{"formula": "AgCmSe2", "sg": "P-421m", "xc": "r2SCAN+rVV10", "energy of formation [eV per atom]": -1.33}
{"formula": "Cu13Zn3", "sg": "P-6m2", "xc": "r2SCAN", "states at the Fermi level [per eV per atom]": 0.26}
{"formula": "Sr2YScSe4", "sg": "P2/m", "xc": "r2SCAN+rVV10", "nearest neighbours (Sc–Se) [Å]": 2.81, "nearest neighbours (Y–Se) [Å]": 2.87, "nearest neighbours (Sr–Se) [Å]": 3.02}
{"formula": "Pd5AgGa3", "sg": "P6_3/mcm", "xc": "r2SCAN", "nearest neighbours (Pd–Ga) [Å]": 2.46, "nearest neighbours (Pd–Ag) [Å]": 2.76, "nearest neighbours (Pd–Pd) [Å]": 2.76}
{"formula": "Mg2(AsO4)F", "sg": "Cc", "xc": "HSE06", "calculated least direct gap [eV]": 6.10, "calculated band gap with spin-orbit coupling [eV]": 6.04}
{"formula": "W5Mn", "sg": "Cmmm", "xc": "r2SCAN", "resistivity times mean free path along worst axis [×10⁻¹⁶ Ω m²]": 15.5, "spin polarisation of current [%]": -30}
{"formula": "Cs2TlCd2F7", "sg": "I4/mmm", "xc": "r2SCAN", "electrons per atom (filled shells, Cs 5p)": 5.9, "band centre from the valence band top (filled shells, Cs 5p) [eV]": -5.59, "electrons per atom (filled shells, Tl 6s)": 1.9, "band centre from the valence band top (filled shells, Tl 6s) [eV]": -1.86, "electrons per atom (filled shells, Tl 6p)": 0.4, "band centre from the valence band top (filled shells, Tl 6p) [eV]": -2.25}
{"formula": "nickel phosphorus triselenide", "sg": "C2/m", "xc": "r2SCAN", "mean spins with what they induce (Ni) [μB]": 1.84}